Compound	System	Theory	Remark	Result
non-crystalline Ga-Zn oxide of metal composition Ga:Zn = 5:1	Zn atom (bonded to 5 O; 3.17 Å from the defect) at an O vacancy holding one H (charge -1; as H on metal; the missing O was bonded to 3 Ga; nearest metals Ga at 1.6 Å, Ga at 2.1 Å, Ga at 2.2 Å, Zn at 3.2 Å and Ga at 3.6 Å)	DFT-r2SCAN	such values missed their lab check; a learned potential made the glass; metals trap two of the electrons	⁶⁷Zn C_Q 26.5 MHz; EFG asymmetry parameter η 0.81
non-crystalline In-Zn oxide of metal composition In:Zn = 1:5	Zn atom (bonded to 4 O; 1.73 Å from the defect) at an O vacancy (charge +2; the missing O was bonded to 1 In and 3 Zn; nearest metals Zn at 1.7 Å, Zn at 1.9 Å, Zn at 2.5 Å, In at 2.7 Å and Zn at 3.3 Å)	HSE06 on r2SCAN geometries	such values missed their lab check; a learned potential made the glass; includes a lasting rearrangement of the glass	⁶⁷Zn C_Q 11.0 MHz
non-crystalline In-Zn oxide of metal composition In:Zn = 5:1	Zn atom (bonded to 4 O; 3.44 Å from the defect) at an O vacancy with one H 2.1 Å away (charge -1; as H on metal; the missing O was bonded to 3 In; the metals nearest to the vacant site are In at 1.7 Å, In at 1.8 Å, In at 2.2 Å, In at 3.6 Å and In at 3.9 Å)	HSE06 on r2SCAN geometries	such values missed their lab check; a learned potential made the glass; the structure isn't a minimum in HSE06; metals trap two of the electrons, and in HSE06 such forms are almost never as stable as charge +1; the sign means little, as η is near 1	⁶⁷Zn C_Q -34.6 MHz
amorphous In-Zn oxide (In:Zn = 1:2)	Zn atom (bonded to 4 O; 3.78 Å from the defect) at interstitial H (charge -1; as a hydroxyl; nearest metals Zn at 2.5 Å, Zn at 2.6 Å, Zn at 2.6 Å, In at 2.7 Å and In at 2.7 Å)	HSE06 on r2SCAN geometries	such values missed their lab check; a learned potential made the glass; it may ionize in a larger cell; metals trap two of the electrons, and in HSE06 such forms are almost never as stable as charge +1; includes a lasting rearrangement of the glass	⁶⁷Zn C_Q -15.0 MHz
non-crystalline In-Zn oxide of metal composition In:Zn = 1:1	Zn atom (bonded to 4 O at 1.93 to 2.05 Å), pristine, quenched model 5	HSE06 on r2SCAN geometries	such values missed their lab check; a learned potential made the glass	⁶⁷Zn C_Q 17.1 MHz
amorphous InGaZnO4	Zn atom (bonded to 4 O; 3.58 Å from the defect) at an O vacancy with one H 2.1 Å away (charge -1; as H on metal; the missing O was bonded to 1 Ga and 2 Zn; the metals nearest to the vacant site are Zn at 1.4 Å, Ga at 1.6 Å, Zn at 2.8 Å, Zn at 3.4 Å and Zn at 3.6 Å)	HSE06 on r2SCAN geometries	such values missed their lab check; a learned potential made the glass; metals trap two of the electrons, and in HSE06 such forms are almost never as stable as charge +1	⁶⁷Zn C_Q 44.6 MHz
amorphous multicomponent oxide with In, Ga and Zn cations in a mole ratio of 5:1:3	Zn atom (bonded to 5 O at 2.01 to 2.23 Å), pristine, quenched model 5	DFT-r2SCAN	such values missed their lab check; a learned potential made the glass	⁶⁷Zn C_Q 8.9 MHz; EFG asymmetry parameter η 0.71
amorphous multicomponent oxide with In, Ga and Zn cations in a mole ratio of 2:1:3	Zn atom (bonded to 4 O; to 5 O without the defect; 2.16 Å from the defect) at an O vacancy (charge 0; the missing O was bonded to 1 In and 3 Zn; nearest metals In at 1.4 Å, Zn at 1.9 Å, Zn at 2.0 Å, Zn at 2.2 Å and Zn at 3.2 Å)	HSE06 on r2SCAN geometries	such values missed their lab check; a learned potential made the glass	⁶⁷Zn C_Q -24.6 MHz